r²SCAN run on PtPdSb4 (P21/c, monoclinic), 121Sb Mössbauer spectrum finished: average isomer shift relative to InSb = -0.71 mm/s
r²SCAN run on RuTiHf2 (P4/mmm, tetragonal), 99Ru Mössbauer spectrum finished: Ru Mössbauer isomer shift with respect to ruthenium metal = -0.07 mm/s, Ru quadrupole interaction eQV_zz = -0.33 mm/s, electric field gradient (EFG) Vzz at ruthenium nuclei = -4.20 ×10²¹ V/m², Ru-site field-gradient asymmetry parameter = 0.00
r2SCAN+rVV10 run on NaAgCa2Br6 (R3) finished: hole effective mass in the ab plane = 12 mₑ, mh* (∥ c) = 4.5 mₑ
r²SCAN run on PdGdKO3 (C2/m, monoclinic) finished: b-axis hole mass mh,b = 0.84 mₑ, mh* (∥ c) = 40 mₑ
r²SCAN run on Sn3In2Ba2 (C2/m, monoclinic) finished: unscreened Drude plasma frequency ħω_p = 3.42 eV, minimum principal-axis bare plasma energy ħω_p,min = 2.44 eV, energy of the lowest-lying plasmon = 10.55 eV, negative of the ratio of the real to the imaginary part of the permittivity at 633 nm = 0.09, solar absorptivity of the opaque material = 40 %, luminous transmittance of a 10 nm thick film = 22 %
r2SCAN+U shifted to the HSE06 gap run on Mo2LiNa3O6 (P-1, triclinic) finished: theoretical optical absorption onset relative to Eg = 0.30 eV, lowest photon energy with direct absorption coefficient α_dir ≥ 10 μm⁻¹ = 3.90 eV, direct absorption coefficient at 589 nm = 0.68 per μm, ideal solar conversion efficiency of a 0.5 micron thick PV cell without phonon-assisted absorption = 11.3 %
r²SCAN run on Pt3MnSr2Sb4 (P-4m2, tetragonal) finished: mean Sr Bader volume = 19.4 Å^3, mean Mn Bader volume = 15.6 Å^3, mean Pt Bader volume = 26.7 Å^3, mean Sb Bader volume = 25.5 Å^3
r²SCAN run on Al6ZnAg12 (R-3, rhombohedral) finished: number of 4d electrons per silver atom in filled states = 9.8, occupied Ag 4d band center relative to the Fermi level = -5.58 eV, number of 3d electrons per zinc atom in filled states = 10, occupied Zn 3d band center relative to the Fermi level = -7.86 eV, number of 3p electrons per aluminum atom in filled states = 2.6, occupied Al 3p band center relative to the Fermi level = -3.90 eV